electron-attachment-induced fragmentation of vapor-phase ReO₂F into ReO₂⁻ and neutral F by r2SCAN-D4//ωB97X-D3(BJ) (remark: not checked against measurements) => thermochemical threshold at 0 K 3.79 eV
H-terminated Si(001)-(2×1) with one subsurface As atom directly below the reaction site, reaction H* + H* → H2(g) (recombinative desorption) at the two atoms of one dimer (Si-H and Si-H), surface supercell of 2.36 nm² by RPBE//r2SCAN+rVV10 (remark: not checked against measurements; its electronic state is in doubt) => energy of reaction to the separated products 0.99 eV, reaction energy ΔE before by-product desorption, products adsorbed 1.02 eV, ΔE_des of the gaseous product -0.02 eV
low-density amorphous InGaZnO₄ (5.53 g/cm³), O atom (bonded to 1 Ga and 3 Zn; 3.79 Å from the defect) at an O vacancy (charge +2; the missing O was bonded to 1 In, 1 Ga and 1 Zn; nearest metals Zn at 2.4 Å, In at 2.5 Å, Ga at 2.7 Å, Zn at 3.0 Å and In at 3.2 Å) by r²SCAN (remark: not checked against measurements; a learned potential made the glass; without the cell's charged background, about 0.2 eV higher per unit of positive charge; with the core hole its sign may differ) => ΔE_B(O 1s, initial state) with respect to the pristine-film O average 0.87 eV, initial-state O 1s core-level binding energy shift relative to the same atom in the defect-free structure 0.36 eV
phenol adsorbed on bare Cu(111), adsorbed as the whole molecule, 1.14 per square nanometre by vdW-DF2 (remark: the same calculation in r2SCAN+rVV10 missed its lab check) => adsorbate binding energy E_b (more negative = stronger binding) -0.53 eV
pristine C54 TiSi₂(001), C atom (bonded to H, N and C, and to Si of the surface) of intact adsorbed pyrrole, surface coverage 0.64 nm⁻² by r2SCAN on r2SCAN+rVV10 geometries (remark: the thin slab distorts; the surface is metastable, as it has a lower form) => initial-state Bader charge of C (no core hole) -0.28 e, Bader charge on C in the core-hole state, including the charge of the hole -0.93 e, adsorbate Bader electron gain in the core-hole state (overstates charge transfer) 0.53
originally pristine α-quartz SiO₂(0001) siloxane surface that has adsorbed 2.8 HF per square nanometer, cell area 1.44 nm² by r2SCAN+rVV10 (remark: a rebuilt layer, which a real surface needn't reach) => modification-induced vacuum level shift, measured against the potential deep inside the slab 0.12 eV
the gas-phase reaction Cr(PF3)4 → Cr(PF3)3 + PF3 by ωB97M(2)//PBE0-D3(BJ) (remark: this method missed its lab check; far from the other functionals; a ground state's spin is unsure) => bond strength as the dissociation enthalpy at T = 298 K 238.3 kJ/mol
H2O adsorbed on Ge(100)-(2×1), with one Cl on each dimer atom, coverage 0.78 per nm², intact by rev-vdW-DF2//r2SCAN+rVV10 (remark: not checked against measurements) => adsorbate binding energy E_b (more negative = stronger binding) -0.50 eV